With harmonic transition-state theory on RPBE//rev-vdW-DF2, we obtain for the reaction TiH(CH3)Cl2* → Ti(CH3)Cl2* + H* on Al-terminated γ-TiAl(110) (remark: may include the slab's own magnetism) a log10 of the backward rate constant in s⁻¹ (300 °C, per site at unit coverages) of 8.9.

With HSE06 hybrid DFT, we obtain for an O vacancy near the interface of amorphous SiO2 on amorphous InGaZnO4 (3.3 Å into the amorphous InGaZnO4 from interface 1, at a site bonded to 1 Ga + 1 In + 2 Zn) (remark: one site in one model; one charge is only metastable; the glass itself may hold the carrier; includes a wider rearrangement of the stack; not converged with the cell's size; a lower structure may be missing; this method missed its lab check) a vertical level above valence band of amorphous InGaZnO4 (charge +1 to +2) of 2.18 eV, a relaxation energy after the vertical transition (charge +1 to +2) of 0.91 eV and a mass-weighted displacement ΔQ between the charge states (+2/+1) of 4.5 amu^½ Å.

With LAK on r2SCAN geometries, we obtain for an O atom (bonded to 3 Zn; to 1 In and 3 Zn without the defect; 3.11 Å from the defect) at interstitial H (charge -1; as a hydroxyl; nearest metals Zn at 2.7 Å, In at 2.7 Å, In at 2.8 Å, Zn at 2.8 Å and In at 3.0 Å) in amorphous In-Zn oxide (In:Zn = 1:1) (remark: such values missed their lab check; a learned potential made the glass; it may ionize in a larger cell; metals trap two of the electrons, and in HSE06 such forms are almost never as stable as charge +1; includes a lasting rearrangement of the glass) a quadrupole coupling C_Q of ¹⁷O of 3.21 MHz.

Calculations on C in place of one Mo atom 2.1 Å below the Mo(110) surface (C relaxes off the site) with BEEF-vdW on rescaled rev-vdW-DF2 geometries (remark: the same calculation in rev-vdW-DF2 missed its lab check on pure metals; a host atom moved far off its site) yield a substitution energy (C taken from gaseous CH4 minus 2 H2, Mo returned to solid Mo) of 3.25 eV and a segregation energy (from the like site 4.4 Å deep, negative if this site is favored) of -0.60 eV.

With ωB97M-V//ωB97X-D3(BJ), we obtain for the gas-phase electron-impact dissociative ionization TeS + e⁻ → Te⁺ + S + 2e⁻ (remark: not checked against measurements) a thermochemical threshold energy at 0 K of 12.16 eV.

Calculations on the reaction SnH4(g) → SnH3* + H* (dissociative adsorption) at two bonded surface atoms (bare Si and bare Si) on otherwise H-covered Si(110) (1.25 nm² cell) with HSE06-D3(BJ)//r2SCAN+rVV10 with a ωB97M-V cluster correction (remark: not checked against measurements) yield an adsorption energy before reaction (negative if bound) of -0.64 eV and a reaction energy (from the separated reactants to the product) of -2.75 eV.

With r2SCAN meta-GGA, we obtain for Ti at the (10-13)[1-210] symmetric tilt grain boundary in hcp Ru (on Ru sites, solute coverage 4.5 atoms/nm²) a shortest Ti-Ti distance of 2.70 Å, a shortest Ti-Ru distance of 2.74 Å, a Bader charge of the Ti solute of 1.35 e and an expansion normal to the boundary, relative to the clean one of 0.05 Å.

Calculations on the gas-phase reaction Al(N(CH3)2)2I → Al(N(CH3)2)(CH3N)I + CH3 with PBE0-D3(BJ) (remark: not checked against measurements) yield a reaction enthalpy at 298 K of 352.9 kJ/mol and a reaction entropy at 298 K and 1 bar of 192 J/(mol K).

With PBEsol on r2SCAN+rVV10 geometries, we obtain for a vacuum-separated HfO2 (-101) slab containing 8 cation layers and constructed from the monoclinic structure (space group P21/c) (pristine surfaces, 2D lattice optimized, areas of the initial as-cut cell) (remark: not checked against measurements) a surface energy (mean of both faces) of 1.41 J/m2, an energy relative to the bulk monoclinic (P21/c) phase of 382.0 meV per cation and a magnitude of the difference between its faces' vacuum levels of 0.00 eV.

Calculations on monoclinic P21/c Hf0.5Zr0.5O2 doped with 6.25% Ge on the cation sites (coherent with the (111) plane of the polar phase at -2% biaxial strain, in its own most stable orientation, one SQS supercell (Hf15Zr15Ge2O64)) with HSE06 on r2SCAN+rVV10 geometries (remark: not checked against measurements; the monoclinic phase is strongly distorted) yield a highest filled level relative to the polar Pca21 film's (aligned at the anions) of -0.13 eV and a lowest empty level relative to the polar Pca21 film's (aligned at the anions) of 0.03 eV.

Calculations on t-phase HfO2 (P42/nmc) doped with 6.25% Gd (cation-site basis) and 3.12% F (anion-site basis) (stress-free, Hf30Gd2O62F2 SQS supercell, one configuration) with r2SCAN+rVV10 (remark: this method missed its lab check; the tetragonal cell is distorted, and is tetragonal only on average) yield a mean static permittivity (at fixed strain) of 48.2, a lowest principal static permittivity (at fixed strain) of 19.0, a middle principal static permittivity (at fixed strain) of 50.3 and a highest principal static permittivity (at fixed strain) of 75.2.

With PBE0-D3(BJ)//ωB97X-D3(BJ), we obtain for the gas-phase dissociative ionization e⁻ + GeCp(OH) → GeCp⁺ + OH + 2 e⁻ (remark: not checked against measurements) a thermochemical threshold energy at 0 K of 9.25 eV.

Calculations on Ge diffusion via vacancies in TiSi2 (titanium disilicide) in Fddd, orthorhombic (substituting for Si, as a complex with a vacant Si site, axes ordered a < b < c) with RPBE on r2SCAN geometries (remark: not checked against measurements; activation energies built on it missed their lab check) yield a migration barrier (within the (001) plane) of 0.58 eV, a upper bound on the migration barrier (in all three dimensions) of 0.74 eV and a top of the highest hop in which the guest moves (above the lowest guest-vacancy pair) of 0.45 eV.

With HSE06 (partly with r2SCAN force constants) + T-matrix and Boltzmann transport, we obtain for N-site Cl in wurtzite aluminum nitride (charge state 0, optimized geometry with off-center Cl, 1E20 defects/cc) (remark: the same calculation in r2SCAN missed its lab check; the change in the bonds probably reaches beyond the atoms calculated) a mean phonon-defect scattering rate from the force-constant change alone (2 THz) of 15 ns⁻¹, a mean phonon-defect scattering rate from the force-constant change alone (3 THz) of 380 ns⁻¹, a mean phonon-defect scattering rate from the force-constant change alone (4 THz) of 240 ns⁻¹, a mean phonon-defect scattering rate from the force-constant change alone (6 THz) of 100 ns⁻¹, a mean phonon-defect scattering rate from the force-constant change alone (8 THz) of 160 ns⁻¹ and a mean phonon-defect scattering rate from the force-constant change alone (12 THz) of 200 ns⁻¹.

With PBE0-D3(BJ) on r2SCAN+rVV10 geometries, we obtain for the reaction Si-N + HF → Si-F + H-N of one molecule with one Si-N bond in hydrogenated amorphous SiCN with 21 atomic percent hydrogen (simulated as Si46N32C26H28) (one representative 1.73 Å bond, attacked Si coordinated by 2 N and 2 C, leaving N by 3 Si at 121° and 122° to that bond) (remark: the glass is a bond-switching model; this glass's gap and easiest reactions may be those of defects; the highest of 2 saddles; the attacked bond doesn't fully break) a computed gap of the cell at Γ (at the transition state) of 4.57 eV.

Calculations on protonation of adsorbed acac by CH3OH* to form Hacac* and CH3O* on Ir(211) (Hacac: acetylacetone (enol), acac: acetylacetonate) with r2SCAN+rVV10//rev-vdW-DF2 (remark: the same calculation in rev-vdW-DF2 missed its lab check) yield an activation barrier from the separately adsorbed reactants of 0.65 eV.

Calculations on S on O's site in alpha-Al2O3 in R-3c (net spin 1 μB at charge +5 and 0 μB at charge +4) with HISS (remark: it has rearranged away from the named sites; an unsure charge correction; such values missed their lab check) yield a relaxation energy (charge +5, from the geometry of charge +4) of 1.65 eV, a Huang Rhys factor (charge +5, from the geometry of charge +4) of 33, an effective phonon energy (charge +5, along the +5/+4 configuration coordinate) of 43 meV, a relaxation energy (charge +4, from the geometry of charge +5) of 1.57 eV, a Huang Rhys factor (charge +4, from the geometry of charge +5) of 25 and an effective phonon energy (charge +4, along the +5/+4 configuration coordinate) of 56 meV.

With ωB97M-V//r2SCAN+rVV10, we obtain for the reaction InCl3(CO)2* + 3 H* (on O) → In vacancy holding 3 H + InCl3(CO)2(g) at a top In atom (originally bonded to 5 O) on bare bixbyite In2O3(111) surface (surface area of 1.78 nm² per cell) (remark: not checked against measurements; a state may be metastable) a desorption energy of the etch product of 2.48 eV.

With one-shot HSE06 on r2SCAN+rVV10 orbitals and geometries, we obtain for an unsupported 8-cation-layer (110) slab cleaved from ferroelectric o-ZrO2 (Pca21) (polar along c, each face carrying 3 NH3 per 37 Å² surface cell) (remark: not checked against measurements; some molecules are loosely bound and turn easily; sensitive to the arrangement of H) a change in ionisation energy from the bare film (from the bulk band edge, mean of both faces) of -0.67 eV.

With r2SCAN meta-GGA, we obtain for a freestanding 1.33-nm-thick (100)-oriented thin film of Rh (metallic rhodium) in Fm-3m, cubic (7-monolayer film, J ∥ [001], 300 K) (remark: not checked against measurements) a ballistic conductance per width of 31.2 G₀/nm, a ballistic conductance per cross-sectional area of 1.82 ×10¹⁵ S/m², a ratio to the bulk's ballistic conductance per area of 0.765 and a ratio to the bulk's conductivity (at the same constant relaxation time) of 0.593.

Calculations on one CO2 molecule in Si4O5N2 with an amorphous structure with r2SCAN+rVV10 (remark: not checked against measurements; a learned potential made the glass; for the intact gas, which may also react with the glass) yield a barrier to permeation (highest point of the easiest path through the glass, relative to the free gas, median over 5 cells) of 1.39 eV, a barrier to permeation with zero-point energy (highest point of the easiest path through the glass, relative to the free gas, median over 5 cells) of 1.44 eV, a barrier to diffusion (highest point of the easiest path through the glass, relative to the lowest site, median over 5 cells) of 1.93 eV and a barrier to diffusion with zero-point energy (highest point of the easiest path through the glass, relative to the lowest site, median over 5 cells) of 1.95 eV.

Calculations on Al on Si's site next to a vacancy of C in 4H-SiC in P63mc (4H polytype, charge -2, spin 1/2, on the hexagonal site of Si and the quasi-cubic site of C, about Cs symmetry, nucleus: Si with 4 C at 1.87 to 1.90 Å, 3.13 Å from the atom with the most spin, mean of 2 alike) with r2SCAN on HSE06 geometries yield a net spin on the atom (in its Voronoi cell) of 0.015 electrons.

With r2SCAN ΔSCF on r2SCAN+rVV10 geometries, we obtain for a surface O atom (bonded to 4 Mg, and to Mo of the adsorbate; 0.5 Å above the adsorbate-free surface's top heavy atom) beside intact adsorbed MoO2Cl2 on bare MgO(100) surface (adsorbed at a surface density of 0.71 × 10¹⁴ per cm²) (remark: its lab check passed, but had no case like this; a bond of the surface opens) a core-level O 1s binding energy (from the vacuum level of the adsorbate-free surface, calibrated to one measured line) of 535.18 eV, a core-level O 1s binding-energy shift (relative to the substrate's own line) of 1.31 eV, an initial-state part of the O 1s shift (relative to the substrate's own line) of 2.05 eV and a final-state (screening) part of the O 1s shift (relative to the substrate's own line) of -0.74 eV.

Calculations on one CO molecule in non-crystalline silicon oxycarbide containing 9 atom % C but no H (simulation cell Si42C10O64) (migration bottleneck of one amorphous cell, 12 Si, 1 C and 11 O in the ring, nearest atom of the unperturbed glass 2.84 Å from the centre, shortest contact C···O = 2.85 Å) with transition-state theory on r2SCAN+rVV10 (remark: not checked against measurements; the glass is a bond-switching model; for the intact gas, which may also react with the glass; uncertain by an order of magnitude or more; a real film may be far more permeable) yield a log10 of the permeability in mol/(m s Pa) (that cell's, dilute gas, 25 °C) of -13.0, a log10 of the permeability in mol/(m s Pa) (that cell's, dilute gas, 200 °C) of -13.6, a log10 of the permeability in mol/(m s Pa) (that cell's, dilute gas, 400 °C) of -13.8 and a log10 of the permeability in mol/(m s Pa) (that cell's, dilute gas, 900 °C) of -13.9.

With transition-state theory on optB88-vdW//r2SCAN+rVV10, we obtain for MoCl5 adsorbed on a full inhibitor layer of trichloro(propyl)silane (bound by Si(nPr)Cl3 + H* → SiC3H7Cl2* + HCl; 2.6 per nm²), less one molecule per cell, on amorphous Si3N4 surface with 4.3 NH2 nm⁻² and 4.3 NH nm⁻² (A = 1.16 nm² per cell) (remark: not checked against measurements; one patch of a glass that a learned potential made; the slab has a lower form; with estimated vibrations) a log10 of the rate constant of molecular desorption in s⁻¹ (250 °C) of 11.7.

With r2SCAN meta-GGA, we obtain for an O atom (bonded to 3 In at 2.08 to 2.15 Å) in amorphous In-Ga-Zn oxide (In:Ga:Zn = 4:2:3) (defect-free, quenched sample 1) (remark: such values missed their lab check; a learned potential made the glass) a quadrupole coupling C_Q of ¹⁷O of 6.19 MHz and a field-gradient asymmetry η of 0.16.

Calculations on the reaction BCl3* → BCl2* + Cl* on Ni(111) with harmonic transition-state theory on r2SCAN+rVV10//rev-vdW-DF2 (remark: the same calculation in rev-vdW-DF2 missed its lab check on barriers) yield a log10 of the forward rate constant in s⁻¹ (200 °C) of 12.1, a log10 of the forward rate constant in s⁻¹ (300 °C) of 12.2, a log10 of the forward rate constant in s⁻¹ (400 °C) of 12.3, a log10 of the backward rate constant in s⁻¹ (300 °C, per site at unit coverages) of 4.9 and a log10 of the reaction probability per collision from the gas (300 °C) of 0.0.

Calculations on the gas-phase reaction [Y(OtBu)3]2 → 2 Y(OtBu)3 with ωB97M(2)//PBE0-D3(BJ) (remark: not checked against measurements) yield a dissociation enthalpy at 298 K of 300.4 kJ/mol.

Calculations on the Σ25 (430)[001] symmetric tilt grain boundary in CsCl-type IrAl with r2SCAN meta-GGA (remark: not checked against measurements; a lower structure may exist) yield a grain boundary energy of 1.393 J/m² and an excess volume per area of 0.39 Å.

With HSE06-D3(BJ)//r2SCAN+rVV10, we obtain for the reaction Hf* + 4 F* + 3 HCl(g) → HfFCl3(g) + 3 HF(g) at the added Hf atom (originally bonded to 6 F) on HfF4(100) with one added HfF4 unit (1.52 nm² cell) (remark: r2SCAN+rVV10 missed its lab check on which materials etch) an overall reaction energy per atom removed of 2.06 eV.

Calculations on As-site O adjacent to Ga-site Si in zinc blende gallium(III) arsenide (charge state +2) with r2SCAN meta-GGA (remark: such values missed their lab check, which had only other elements; one k-point can split like atoms by about 0.3 eV) yield an initial-state Ga 2p binding-energy shift from the perfect crystal (one atom 2.6 Å from the defect's centre) of 0.95 eV, an initial-state Ga 2p binding-energy shift from the perfect crystal (mean over 2 atoms 3.8 Å from the defect's centre) of 1.07 eV, an initial-state Ga 2p binding-energy shift from the perfect crystal (mean over 2 atoms 3.9 Å from the defect's centre) of 0.32 eV and an initial-state Ga 2p binding-energy shift from the perfect crystal (mean over 2 atoms 4.1 Å from the defect's centre) of 0.49 eV.

Calculations on a Ga atom (bonded to 4 O at 1.80 to 1.91 Å) (the higher in coupling of 2 such) in InGaZnO4 (amorphous, quench rate = 270 K/ps) (pristine, quenched model 7) with r2SCAN meta-GGA (remark: such values missed their lab check; a learned potential made the glass) yield a quadrupole coupling C_Q of ⁷¹Ga of 24.0 MHz and a field-gradient asymmetry η of 0.85.